Formula; Space group; Case; Theory; Remark; Result
ZnGaInO4; -; struck O lattice atom, Ga/Zn-ordered layered cell with b shortest and c longest, coordinated by 2 Ga and 2 Zn, 182-atom cell, 0 K, kick direction [0.39 -1 -0.17], 62° off the closest bond direction, missing the O atom 4.2 Å downrange by 0.5 Å, one MD trajectory at 14.3 eV recoil energy; r2SCAN molecular dynamics; may be off, as a trajectory didn't conserve energy well; PKA displacement at t = 312.65 fs 3.56 Å
reactant complex of the gas-phase abstraction Ru(CH2CHCHCH2)(PhEt) + O → Ru(cyclo[C(CHCH3)CHCHCHCHCH])(CH2CHCHCH2) + OH; -; "triplet; PhEt: ethylbenzene"; r2SCAN-D4//ωB97X-D3(BJ); not checked against measurements; H − H(separated reactants) at 298 K -252.4 kJ/mol
Si vacancy on the Si-terminated (001) surface of C11b MoSi2; -; ideal surface with the energetically preferred termination; RPBE; "the same calculation in r2SCAN missed its lab check on pure metals' adatoms; this ideal face wouldn't be stable in equilibrium; may not be converged with the cell's size"; Arrhenius activation energy for diffusion (formation + migration), stoichiometric material at 300 °C 1.39 eV
low-cristobalite SiO2 (101) facet terminated by single silanols at 4.9/nm²; -; "C atom (in C4H9O2Sb; bonded to H, O and C) of the adsorbed product of the step O-Sb(OEt)2* + H → O-Sb(OEt)(OCHMe)* + H2 (earlier: Sb(OEt)3 binds at O-H and loses OEt as EtOH), 0.61 nm⁻² coverage"; PBEsol ΔSCF on r2SCAN+rVV10 geometries; "its lab check passed, but had no case like this; the product may have lower forms; less sure, as electrons probably drifted into a level that the hole pulls down; about the mean of a spin-split line"; BE(C 1s) relative to E_vac of the surface prior to adsorption (single-line experimental calibration) 291.23 eV
amorphous In-Ga-Zn oxide (In:Ga:Zn = 1:3:2); -; "O atom (bonded to 1 In, 1 Ga and 2 Zn; 3.84 Å from the defect) at an O vacancy (charge +2; the missing O was bonded to 2 In, 1 Ga and 1 Zn; nearest metals Zn at 2.2 Å, In at 2.3 Å, In at 2.3 Å, Ga at 2.9 Å and Ga at 3.2 Å)"; DFT (r2SCAN); "such values missed their lab check; a learned potential made the glass"; "¹⁷O NMR quadrupolar coupling parameter C_Q -2.59 MHz; EFG tensor asymmetry 0.64"
monoclinic HfO2; -; Zr_Hf–In_Hf complex, charge -1, atom: O with 1 Zr at 2.01 Å, 1 Hf at 2.09 Å and 1 In at 2.12 Å, 2.0 Å from the defect; PBEsol ΔSCF on r2SCAN geometries; such values missed their lab check; "oxygen 1s core-electron binding energy minus its value at the same site in the defect-free lattice -0.48 eV; O 1s core-level shift with respect to the site-averaged pristine bulk value -0.72 eV"
CH3CCH2(ads) → CH2CCH2(ads) + H(ads) on HfN(100) with mixed Hf/N termination; -; -; rev-vdW-DF2; not checked against measurements; ΔE_r (each adsorbed species calculated separately) -0.08 eV
wurtzite AlN with Zn on 4.17% of the cation sites and Sn on 4.17% of the cation sites; -; stress-free, one quasi-random Al44Zn2Sn2N48 cell, uniform polarization reversal through the layered hexagonal structure; HSE06 on r2SCAN+rVV10 geometries; -; calculated electronic band gap (at the transition state) 3.99 eV
α-Al2O3; R-3c; V_O–Hf_Al complex, charge -2, spin 1/2, about C1 symmetry, nucleus: Al with 3 O at 1.78 to 1.88 Å, 2.57 Å from the atom with the most spin; r2SCAN on HSE06 geometries; the isotropic part lacks core polarization; "²⁷Al isotropic hyperfine coupling constant 101 MHz; ²⁷Al anisotropic hyperfine constant b (A∥ = a + 2b) 5.76 MHz"
non-crystalline Ga-Zn oxide of metal composition Ga:Zn = 5:1; -; O atom (bonded to 3 Ga at 1.79 to 1.93 Å), quenched structure 8, no defects; DFT (r2SCAN); "such values missed their lab check; a learned potential made the glass"; "¹⁷O NMR quadrupolar coupling parameter C_Q 5.32 MHz; EFG tensor asymmetry 0.57"
monoclinic ZrO2; P21/c; Ge on Zr's site next to Y on Zr's site, charge 0, spin 1/2, about C1 symmetry, nucleus: O with 3 Zr at 2.06 to 2.15 Å, 2.76 Å from the atom with the most spin; r2SCAN on HSE06 geometries; "a lower, rearranged state exists; in a test radical the isotropic part was over 25% off the all-electron value"; "¹⁷O isotropic hyperfine coupling constant -4.31 MHz; anisotropic ¹⁷O hyperfine coupling constant b (A∥ = a + 2b) -3.73 MHz"
cubic AlAs; -; Fe_Al defect, most stable geometry for each charge state; DFT (r2SCAN); not checked against measurements; "charge-state -1 relaxation volume, Fermi level pinned to the valence band edge 0.5 Å³; defect relaxation volume in charge state -1 at E_F = E_CBM 3.6 Å³; strain derivative of the defect formation energy, dE_f/dε, for biaxial tension in the (001) plane, q = -1, E_F at the VBM -2 meV/%; slope of defect formation energy vs. tensile strain, uniaxial stress along [110], charge -1, Fermi level at the valence band edge -1 meV/%"
β-Si3N4; -; O_i–O_i complex, μ_tot(q = -1) = 1 μB, μ_tot(q = -2) = 0 μB; DD-r2SCAN; -; "mass-weighted structural difference ΔQ = (Σ m_i ΔR_i²)^½ between charge states -1 and -2 3.10 amu^½ Å; maximum atomic displacement between charge states -1 and -2 0.46 Å"
hexagonal BN; -; H_i–N_B complex, at the measured lattice, charge 0, Cs symmetry, atom: the defect's N, with 2 N as neighbours; DFT (r2SCAN); -; bond angle N–N–N 114 deg
monoclinic (P21/c) ZrO2 with La on 12.5% of the cation sites and W on 6.25% of the cation sites; -; stress-free, one quasi-random Zr26La4W2O64 cell; DFT (r2SCAN); the monoclinic phase is strongly distorted; "average low-frequency dielectric constant at constant strain 29.0; smallest principal component of the clamped static dielectric tensor 19.8; intermediate principal static dielectric constant (strain-clamped) 31.2; ε_max^S (static, largest principal value) 36.0"
wurtzite Al0.67Sc0.33N(0001) capacitor with short-circuited Mo(110) electrodes; -; 8 cation planes thick, ordered alloy with zigzag chains of the rarer cation, bcc Mo strained to fit the film, single domain, with 1/3 F added for each outermost cation at its top interface; PBEsol on r2SCAN+rVV10 geometries; "not checked against measurements; an interface reacted"; "difference in electron barrier height averaged over both contacts (upward minus downward polarisation) -0.04 eV; E_up − E_down per unit area -0.09 J/m2"
C2H4 on the bare (10-10) surface of wurtzite ZnO; -; molecular adsorption, coverage 0.75 nm⁻²; RPBE-D3//r2SCAN+rVV10; -; ΔE_ads (negative means binding) -0.79 eV
defect complex of an oxygen vacancy and an added hydrogen atom near the a-HfO2/a-SiO2 heterointerface (model 2); -; within non-crystalline HfO2, 0.3 Å from interface no. 1; hybrid DFT (HSE06); one site in one model; "net spin polarization N↑ − N↓ in charge state -1 0.00 μ_B; d_min of the H atom (bond to Hf, q = -1) 2.083 Å; Q(H) from IAO analysis, charge state -1 -0.31 e"
Al(iPrAMD)Cl2 adsorbate on (110)-oriented CoAl with a mixed Al–Co outermost layer; -; iPr-amd: N,N'-diisopropylacetamidinate; detailed balance with unit sticking on r2SCAN+rVV10//rev-vdW-DF2; "the same calculation in rev-vdW-DF2 missed its lab check on binding energies; the program warned about an electronic state; the slab's lower magnetic state isn't used"; log10 of the desorption rate constant in s⁻¹ at 200 °C -0.4
breakup of surface-bound Mo(C6H6)2 into adsorbed Mo(C6H6) and C6H6 fragments on the (110) face of molybdenum already carrying 9.1 CO per square nanometer; -; cell cross-section 1.75 nm^2; harmonic transition-state theory on r2SCAN+rVV10//rev-vdW-DF2; "the same calculation in rev-vdW-DF2 missed its lab check on clean surfaces' barriers; the barrier may be too high, as the path starts above the reactants' lowest state; the path may rise further; any barrier to entering the layer is left out; only an estimate, as no saddle converged; may be too fast, as any rise to the separated fragments isn't counted"; log10(s_r) at 300 °C, with s_r the reactive sticking coefficient without blocking by the layer 0.0
second transition state of HF2⁻-induced In-O bond cleavage, with NH4⁺ present, in the In2O3 cluster model In(OH)2(H2O)-OIn(OH)2(H2O) in aqueous solution; -; "3 further explicit waters, etchant at 1 mol/L, its parts already together, a path on which the metal first binds the new group; at this point: In-F forms"; ωB97M-V/SMD//B3LYP-D4; -; "WBI of the In–O bond to the leaving group 0.40; q_IAO(central In) 1.57 e; net atomic charge of the leaving O from IAO population analysis -0.91 e; forming-bond In–F Wiberg index 0.14"
a free-standing (100) film of 6 cation layers cut from polar orthorhombic (Pca21) Hf0.5Zr0.5O2; -; polar axis c, Hf and Zr in alternate planes, with 1 H2O taken up on each face per 26 Å² cell; LDA on r2SCAN+rVV10 geometries; "the same calculation in r2SCAN+rVV10 missed its lab check; the bare film is only metastable"; ΔE_ads per H2O vs. the bare slab (exothermic if negative) -2.436 eV
OH adsorbed on GaAs(100)-(2×2), ending in As dimers with one H each; -; molecular adsorption, coverage 0.78 nm⁻²; r2SCAN+rVV10; "at best metastable, as a reacted form is lower in r2SCAN+rVV10; a bond of the surface opens"; "shortest O(adsorbate)-Ga(surface) bond length 2.02 Å; maximum adsorption-induced O–H bond length change 0.008 Å"
pristine CoSi2(111) terminated by a complete Si–Co–Si triple layer; -; I atom (bonded to Si) of intact adsorbed SiI4, 0.91 nm⁻² coverage; r2SCAN ΔSCF on r2SCAN+rVV10 geometries; "not checked against measurements; at best metastable, as a reacted form is lower"; I 3d5/2 BE shift, initial-state part (adsorbate-free surface WF added, reference: I bonded to Si in gas-phase SiI4) 0.54 eV